DFT results

SiH2I2(ads) → SiHI2(ads) + H(ads) on TaSi2(10-12) (Si termination, I precoverage 6.5 nm⁻²), 1.53 nm² cell; harmonic transition-state theory on RPBE//rev-vdW-DF2 (remark: the surface itself rearranges; an adsorbed state may be short-lived; it may split as it lands; the barrier may be far too high, as the path may not begin at the reactant's lowest pose; the search may have missed a lower arrangement of the layer; a lower path, on which other bonds change too, may exist; the reactant is unbound in this method, so this means little); log10 of the forward rate constant in s⁻¹ (200 °C): -22.8; log10 of the forward rate constant in s⁻¹ (300 °C): -16.6; log10 of the forward rate constant in s⁻¹ (400 °C): -12.3
CH3CH(CH3)OH* → CH3C(CH3)OH* + H* step on ruthenium(0001) carrying 1.9 preadsorbed 1,3-cyclohexadiene (chd) molecules per nm², 1.59 nm² cell, chd: 1,3-cyclohexadiene; harmonic transition-state theory on optB88-vdW//rev-vdW-DF2 (remark: the same calculation in rev-vdW-DF2 missed its lab check on clean surfaces' barriers; may be too fast, as any rise to the separated fragments isn't counted); log10 of the forward rate constant in s⁻¹ (200 °C): 3.4; log10 of the forward rate constant in s⁻¹ (300 °C): 5.0; log10 of the forward rate constant in s⁻¹ (400 °C): 6.1
the reaction SiI* + H* → HI* + Si* on Mo/Si-terminated tetragonal MoSi2(110); harmonic transition-state theory on RPBE//rev-vdW-DF2 (remark: no saddle was found on the path); log10 of the forward rate constant in s⁻¹ (200 °C, per site at unit coverages): 2.1; log10 of the forward rate constant in s⁻¹ (300 °C, per site at unit coverages): 4.2; log10 of the forward rate constant in s⁻¹ (400 °C, per site at unit coverages): 5.7; log10 of the backward rate constant in s⁻¹ (300 °C, per site at unit coverages): 11.1
the reaction Rh(Cp)* → Rh(cyclo[CCHCHCHCH])* + H* on Rh(100); harmonic transition-state theory on RPBE//rev-vdW-DF2; log10 of the forward rate constant in s⁻¹ (200 °C): -1.3; log10 of the forward rate constant in s⁻¹ (300 °C): 1.1; log10 of the forward rate constant in s⁻¹ (400 °C): 2.7
the reaction Hf(CH3OH)(MeCp)2(NH2)* → Hf(MeCp)2(NH2)* + CH3OH* on Hf/N-terminated HfN(100); harmonic transition-state theory on r2SCAN+rVV10//rev-vdW-DF2 (remark: the same calculation in rev-vdW-DF2 missed its lab check on barriers); log10 of the forward rate constant in s⁻¹ (200 °C): 7.3; log10 of the forward rate constant in s⁻¹ (300 °C): 8.4; log10 of the forward rate constant in s⁻¹ (400 °C): 9.1; log10 of the backward rate constant in s⁻¹ (300 °C, per site at unit coverages): 4.8
the reaction CH3CH2I* → CH2CH2I* + H* on Ir(111) precovered with 1.9 (EtCp) per nm², 1.61 nm² cell; harmonic transition-state theory on rev-vdW-DF2 (remark: this method missed its lab check on clean surfaces' barriers; further bonds break past the saddle); log10 of the forward rate constant in s⁻¹ (200 °C): 10.7; log10 of the forward rate constant in s⁻¹ (300 °C): 11.1; log10 of the forward rate constant in s⁻¹ (400 °C): 11.4; log10 of the backward rate constant in s⁻¹ (300 °C, per site at unit coverages): 11.4
CH3O* → CH3* + O* on Al/Ru-terminated RuAl(110); harmonic transition-state theory on RPBE//rev-vdW-DF2; log10 of the forward rate constant in s⁻¹ (200 °C): 0.4; log10 of the forward rate constant in s⁻¹ (300 °C): 2.5; log10 of the forward rate constant in s⁻¹ (400 °C): 3.9; log10 of the backward rate constant in s⁻¹ (300 °C, per site at unit coverages): -1.9
CH3CH2OH* → CH3CHOH* + H* on Mo(110) precovered with 4.5 N(CH3)2/nm², 1.12 nm² cell; harmonic transition-state theory on RPBE//rev-vdW-DF2 (remark: the layer rearranges into a higher form than its reference, and a lower one may exist; the reactant is unbound in this method, so this means little); log10 of the forward rate constant in s⁻¹ (200 °C): 0.0; log10 of the forward rate constant in s⁻¹ (300 °C): 1.9; log10 of the forward rate constant in s⁻¹ (400 °C): 3.3
SiF3I(a) → SiF3(a) + I(a) on the Si-terminated (110) face of Mo5Si3; harmonic transition-state theory on rev-vdW-DF2 (remark: this method missed its lab check on barriers); log10 of the forward rate constant in s⁻¹ (200 °C): 11.0; log10 of the forward rate constant in s⁻¹ (300 °C): 11.3; log10 of the forward rate constant in s⁻¹ (400 °C): 11.4; log10 of the backward rate constant in s⁻¹ (300 °C, per site at unit coverages): -4.4; log10 of the reaction probability per collision from the gas (300 °C): -1.9
the reaction C2H6* → 2 CH3* on Al/Cu-terminated η2-CuAl(001) (axes b < c < a); harmonic transition-state theory on optB88-vdW//rev-vdW-DF2 (remark: the same calculation in rev-vdW-DF2 missed its lab check on barriers); log10 of the forward rate constant in s⁻¹ (200 °C): -9.7; log10 of the forward rate constant in s⁻¹ (300 °C): -5.7; log10 of the forward rate constant in s⁻¹ (400 °C): -2.8; log10 of the backward rate constant in s⁻¹ (300 °C, per site at unit coverages): -11.3; log10 of the reaction probability per collision from the gas (300 °C): -17.1
reaction Ni(dmap)2* → Ni(CH3N(CH3)CH2C(CH3)O)(dmap)* + H* on Ni/Si-terminated NiSi(111), dmap: 1-dimethylamino-2-propoxide; harmonic transition-state theory on r2SCAN+rVV10//rev-vdW-DF2 (remark: the same calculation in rev-vdW-DF2 missed its lab check on barriers); log10 of the forward rate constant in s⁻¹ (200 °C): -6.6; log10 of the forward rate constant in s⁻¹ (300 °C): -3.3; log10 of the forward rate constant in s⁻¹ (400 °C): -0.9; log10 of the backward rate constant in s⁻¹ (300 °C, per site at unit coverages): 1.0
the reaction Co(CO)2(NO)* → Co(CO)(NO)* + CO* on Co(0001); harmonic transition-state theory on optB88-vdW//rev-vdW-DF2 (remark: the same calculation in rev-vdW-DF2 missed its lab check on barriers; a ligand is bound by another atom than usual); log10 of the forward rate constant in s⁻¹ (200 °C): 8.8; log10 of the forward rate constant in s⁻¹ (300 °C): 9.5; log10 of the forward rate constant in s⁻¹ (400 °C): 10.0